Calculated properties

Crystal, System, Functional, Remark, Result
gaseous CoOF2, name: difluorooxocobalt, ωB97M-V//ωB97X-D3(BJ), -, electronic energy of the sextet relative to the quartet 0.16 eV
gaseous RuClBr2, name: dibromochlororuthenium, PBE0-D3(BJ)//ωB97X-D3(BJ), -, electronic energy of the sextet relative to the quartet 0.26 eV; electronic energy of the doublet relative to the quartet 0.51 eV
gaseous RuCl4⁻, "quartet, anion of: ruthenium tetrachloride", B2GP-PLYP-D3(BJ)//ωB97X-D3(BJ), -, electronic energy of the sextet relative to the quartet 0.21 eV; electronic energy of the doublet relative to the quartet 0.49 eV
gaseous W(PF3)2⁺, "quartet, cation of: bis(trifluorophosphine)tungsten", ωB97M-V//ωB97X-D3(BJ), a ground state's spin is unsure, electronic energy of the sextet relative to the quartet 0.07 eV
gaseous Cr(CO)2⁻, "quartet, anion of: dicarbonylchromium", PBE0-D3(BJ)//ωB97X-D3(BJ), "the sextet is spin-contaminated, so the true gap may differ much; a ground state's spin is unsure", electronic energy of the sextet relative to the quartet -0.06 eV
gaseous RuFCl3⁻, "quartet, anion of: trichlorofluororuthenium", PBE0-D3(BJ)//ωB97X-D3(BJ), -, electronic energy of the sextet relative to the quartet 0.39 eV
gaseous CoOF⁺, "quartet, cation of: fluorooxocobalt", ωB97M-V//ωB97X-D3(BJ), a ground state's spin is unsure; spin-contaminated, electronic energy of the sextet relative to the quartet -0.01 eV
gaseous Mo(CO)⁻, "quartet, anion of: carbonylmolybdenum", B2GP-PLYP-D3(BJ)//ωB97X-D3(BJ), a ground state's spin is unsure, electronic energy of the sextet relative to the quartet 0.26 eV; electronic energy of the doublet relative to the quartet -0.11 eV